{"compound": "hexagonal La2PtAs2", "space_group": "P63/mmc", "system": "(10-10) surface plane, 3.8 Å film", "method": "HSE06", "computed smallest direct gap [eV]": 0.634}
{"compound": "monoclinic Sr2Bi2O2S3", "space_group": "C2/m", "system": "(010) surface plane, 4.0 Å film", "method": "HISS", "computed smallest direct gap [eV]": 4.014}
{"compound": "monoclinic Ag2GeTe3", "space_group": "Cc", "system": "(010) surface plane, 13.3 Å film", "method": "HSE06", "computed smallest direct gap [eV]": 0.874}
{"compound": "rhombohedral Sn2SSe3", "space_group": "R-3m", "system": "nanosheet, 2 layers", "method": "MS-B86bl", "computed smallest direct gap [eV]": 0.980}
{"compound": "trigonal KRhSe2", "space_group": "P-3m1", "system": "(10-10) surface plane, 16.5 Å film", "method": "GW (G0W0@PBEsol)", "computed smallest direct gap [eV]": 1.216}
{"compound": "rhombohedral InAl3P2As2", "space_group": "R3m", "method": "rev-vdW-DF2", "computed smallest direct gap [eV]": 1.589}
{"compound": "BaCuSeF", "space_group": "P4/nmm", "system": "(100) surface, 6.2 Å film", "method": "LDA", "computed smallest direct gap [eV]": 1.540, "measured": "BaCuSeF (P4/nmm): band gap = 3.0 eV (298 K, bulk sample, undoped)"}
{"compound": "rhombohedral InSbSe2", "space_group": "R-3m", "system": "(10-10) surface plane, 7.2 Å film", "method": "PBEsol", "computed smallest direct gap [eV]": 0.550}